Simulation summary

At the r2SCAN meta-GGA level, orthorhombic HfInCuS$_{3}$ (space group Cmcm) (elements: metals) shows a minimum anti-site pair energy of 1.89 eV.
At the r2SCAN+rVV10 level, monoclinic Bi$_{11}$Ni$_{6}$Co$_{2}$Zr$_{2}$Er$_{9}$ (space group C2) (remark: 4f levels left out) shows a theoretical band gap of 0.00 eV.
According to r2SCAN meta-GGA, tetragonal Co$_{2}$EuB$_{2}$ (space group I4/mmm) has a mean atomic volume of 12.8 Å3/atom.
At the r2SCAN+rVV10 level, CsSe3S3 (space group P-1) shows a total magnetic moment per atom of 0.00 μB/atom.